Computed values

According to RPBE, a neutral aluminum antisite on the silver site (AlAg) (site 2 of 2) in ordered AgAl₀.₅Ga₀.₅Se₂ in I-4 (40-atom cell, from the pure elements) (remark: doubtful: it includes the strain energy of another functional's geometry) has a formation energy of 1.4 eV.
According to MACE-MPA-0 (machine-learned potential), a neutral S vacancy in a sheet of ZrS2 (36-atom cell, Zr-rich) has a formation energy of -0.2 eV.
According to MACE-MPA-0 (machine-learned potential), a neutral zinc vacancy (VZn) (site 2 of 2) in MgZn₂O₃ in C2/m (24-atom cell, from the pure elements) has a formation energy of 3.5 eV.
According to DFT-PBEsol, a neutral W vacancy (next to 1 Ge and 9 Si) in W2GeSi3 in Pm (24-atom cell, from the pure elements) has a formation energy of 3.0 eV.
According to DFT-r2SCAN, a neutral interstitial hydrogen atom (Hᵢ) in KHgAs in P6₃/mmc (24-atom cell, from the pure elements) has a formation energy of 0.8 eV.
According to PW91, a neutral Be vacancy (site 2 of 3) in Be12Pt in I4/mmm (52-atom cell, Pt-rich) (remark: doubtful: it includes the strain energy of another functional's geometry) has a formation energy of 0.1 eV.
According to DFT-PBEsol, a neutral molybdenum vacancy (VMo) (site 2 of 4) in ordered W₀.₃₇₅Mo₀.₆₂₅ in Pmmm (32-atom cell, W-rich) (remark: doubtful: it includes the strain energy of another functional's geometry) has a formation energy of 3.7 eV.
According to DFT-r2SCAN, a neutral zirconium vacancy (VZr) in zirconium oxide in Ccce (under +2% of biaxial strain in the (110) plane, 24-atom cell, Zr-rich) (remark: doubtful: it includes the strain energy of another functional's geometry) has a formation energy of 17.0 eV.
According to DFT-PBEsol, a neutral nickel vacancy (VNi) in CuAu-type NiPt (32-atom cell, Pt-rich) has a formation energy of 1.2 eV.
According to MACE-MPA-0+D3(BJ) (machine-learned potential), a neutral O vacancy (site 2 of 3) in ZrTi3O8 in Cmmm (24-atom cell, from the pure elements) has a formation energy of 4.6 eV.
According to DFT-r2SCAN, a neutral interstitial nitrogen atom (Nᵢ) in Ir₃SnO₈ in P2/m (24-atom cell, from the pure elements) (remark: doubtful: it includes the strain energy of another functional's geometry) has a formation energy of 4.4 eV.
At the DFT-PBE level, a neutral interstitial oxygen atom (Oᵢ) in ordered Si₀.₅Ge₂.₅N₄ in I-4 (28-atom cell, from the pure elements) shows a formation energy of 1.2 eV.
At the DFT-PBEsol level, a neutral chromium vacancy (VCr) in TiCrC₂ in R-3m (28-atom cell, from the pure elements) shows a formation energy of 5.0 eV.
According to DFT-PBEsol, a neutral aluminum antisite on the gallium site (AlGa) in GaAlO₃ in R-3 (40-atom cell, from the pure elements) has a formation energy of -2.9 eV.
At the rev-vdW-DF2 level, a neutral sulfur antisite on the phosphorus site (SP) in manganese thiophosphate in C2/m (30-atom cell, from the pure elements) shows a formation energy of 2.0 eV.
At the LAK level, a neutral silicon antisite on the germanium site (SiGe) (next to 1 Pb and 3 Si) in PbSiGe₂ in P3m1 (32-atom cell, from the pure elements) (remark: doubtful: it includes the strain energy of another functional's geometry) shows a formation energy of 0.2 eV.
According to DFT-PBE, a neutral B vacancy in MnB2 in P6/mmm (24-atom cell, Mn-rich) (remark: not the ground state) has a formation energy of 0.0 eV.
According to DFT-PBEsol, a neutral oxygen vacancy (VO) in magnesium monoxide in P4₂/mnm (32-atom cell, Mg-rich) has a formation energy of 0.8 eV.
According to SevenNet-0 (machine-learned potential), a neutral interstitial hydrogen atom (Hᵢ) in WMo₂C₃ in P-6m2 (24-atom cell, from the pure elements) has a formation energy of 1.8 eV.
According to rev-vdW-DF2, a neutral interstitial carbon atom (Cᵢ) in ordered Hf₀.₇₅Zr₀.₂₅N in Pmmm (32-atom cell, from the pure elements) (remark: doubtful: it includes the strain energy of another functional's geometry) has a formation energy of 4.2 eV.
At the PET-OMat-S (machine-learned potential) level, a neutral Co-on-Au antisite in Zr4CoAu in I422 (24-atom cell, from the pure elements) shows a formation energy of 0.2 eV.
At the DFT-PBEsol level, a neutral tellurium antisite on the selenium site (TeSe) in a sheet of WSeTe (36-atom cell, from the pure elements) (remark: doubtful: it includes the strain energy of another functional's geometry) shows a formation energy of 0.6 eV.
At the MACE-MPA-0 (machine-learned potential) level, a neutral O interstitial in ScPb2TaO6 in Amm2 (30-atom cell, from the pure elements) shows a formation energy of 0.7 eV.
According to DFT-PBEsol, a neutral antimony antisite on the aluminum site (SbAl) in aluminium antimonide (32-atom cell, Sb-rich) has a formation energy of 1.5 eV.